{"formula": "breakdown of Ru(CH3)Cl3 already adsorbed on Al/Ru-terminated RuAl(110) into RuCl3* and CH3*", "xc": "rev-vdW-DF2", "Ru-C bond length in the transition state (breaking bond) [Å]": 2.80, "magnitude of the imaginary frequency at the transition state in the rigid-slab approximation [cm⁻¹]": 103, "net Bader charge of the adsorbate at the transition state [e]": -1.53, "zero-point energy correction to the forward activation energy [eV]": -0.05}
{"formula": "reaction Ru(dmpd)2* → Ru(dmpd)* + dmpd* on Ru(10-15) precovered with 5.9 NH per nm²", "case": "1.69 nm² cell, dmpd: 2,4-dimethylpentadienyl", "xc": "rev-vdW-DF2", "remark": "the layer rearranges into a higher form than its reference, and a lower one may exist; the search may have missed a lower arrangement of the layer; DFT didn't follow the whole path", "Ru-C bond length in the transition state (breaking bond) [Å]": 2.97, "magnitude of the imaginary frequency at the transition state in the rigid-slab approximation [cm⁻¹]": 40, "net Bader charge of the adsorbate at the transition state [e]": -0.74, "zero-point energy correction to the forward activation energy [eV]": 0.00}